Simulation summary

With r²SCAN, we obtain for Ba4MgIn (P4/mmm, tetragonal) an average DOS within approximately ±0.4 eV of the Fermi level of 0.946 states/eV per atom.
With HSE, we obtain for Ga3AlN2Sb2 (P1, triclinic) an average DOS within approximately ±0.4 eV of the Fermi level of 0.124 states/eV per atom.
With r²SCAN, we obtain for NbW3 (Fm-3m) an average DOS within approximately ±0.4 eV of the Fermi level of 0.392 states/eV per atom.
With GGA-PBEsol, we obtain for a neutral vacant Cu site (VCu) in PtCu6 (R-3, rhombohedral) (28-atom cell) an average DOS within approximately ±0.4 eV of the Fermi level of 0.332 states/eV per atom.